{"formula": "a-HfO2 with an OH site density of 6.7 sites/nm²", "case": "reaction O-H* + HfCp(NMe2)3 → O-Hf(C5H5)(NMe2)2* + HNMe2 (HfCp(NMe2)3 = (cyclopentadienyl)tris(dimethylamido)hafnium) at a full inhibitor layer of 1,3-dimethylimidazol-2-ylidene (bound by IMe + H* → C5H9N2*; 0.8 per nm²), lateral cell area 1.19 nm², under 10 Pa of gas", "xc": "transition-state theory on HSE06-D3(BJ)//r²SCAN+rVV10", "remark": "not checked against measurements; from a constrained structure, not a true saddle; one patch of a glass that a learned potential made; the rate leaves out the wait in a deeper state, so may be far too fast; the top may be a constrained point on the way into the layer; with estimated vibrations", "log10 of the reverse rate constant in s⁻¹ (250 °C)": 0.6, "log10 of the reaction probability per collision (250 °C)": -1.3}